Hg2AuRh3Y2 in Pmmm
functional: r2SCAN+rVV10
bulk modulus B: 138 GPa